DFT results

Ti-for-Ga substitution at the (10-10) 180° domain wall of wurtzite-structure GaN (IDB* (zigzag) domain wall, total defect charge q = +1, one per 99 Å² of wall area) was studied in r2SCAN+rVV10, where its shortest bond length of Ti at its most favourable position at the domain wall equals 1.90 Å, its q_Bader(Ti) at the most stable domain-wall site equals 2.06 e, its shortest Ti bond length in the preferred domain equals 1.92 Å and its Bader charge of Ti in its preferred domain equals 2.05 e.
substitutional Ti_Zr defect at the (010) 180° domain wall of Pca2_1 ZrO2 (defect at (0, 0, 0) of the nonpolar prototype cell, charge state 0, one per 54 Å² of a Pbca-type wall that reverses the tetragonal pattern and keeps polar-layer registry) was studied in r2SCAN+rVV10, where its shortest bond length of Ti at its most favourable position at the domain wall equals 1.86 Å, its q_Bader(Ti) at the most stable domain-wall site equals 2.36 e, its shortest Ti bond length in the preferred domain equals 1.86 Å and its Bader charge of Ti in its preferred domain equals 2.36 e.